Calculated properties

formula, method, remark, formation energy of the defect [eV]
vacancy on a four-coordinated site in HfO₂ for Δμ(O) = −2.6 eV, "VASP (HSE06 single points, Freysoldt)", Fermi level 2 eV below the conduction edge, 3.95